compound  symmetry  system  method  remark  result
bare WC(0001), ending in W  -  tetrakis(dimethylamido)hafnium adsorbed, 0.88 nm² cell, gas at 10 Pa  transition-state theory on optB88-vdW//r²SCAN+rVV10  not checked against measurements  log10 of the equilibrium fractional coverage by the intact molecule at 250 °C, ignoring reactions 0.0
O vacancy near the interface of monoclinic-phase HfO2(001) on an amorphous SiO2 layer  -  5.9 Å into the monoclinic HfO2 from interface 1, total charge +2, reaction: H in the O vacancy + H on a nearby anion → the vacancy + H2  HISS  one path at one site in one model; the reactants have a lower arrangement; not checked against measurements  forward energy barrier 1.05 eV; EFS − EIS 0.93 eV
NaPt3B  P6/mmm  r2SCAN structure  r²SCAN with spin–orbit coupling  -  vF (Fermi-surface average) 7.53 ×10⁵ m/s
product complex of the gas-phase reaction Si(CH3)3(NHSi(CH3)3) + Si(OH)(OSiH3)3 → Si(OH)(CH3)3 + Si(CH3)3(NHSi(OSiH3)3)  -  singlet; second reactant: a molecular model of a lone silanol; surface modeled: silica  r²SCAN-D4//ωB97X-D3(BJ)  not checked against measurements  enthalpy at 298 K with respect to the infinitely separated reactants -45.1 kJ/mol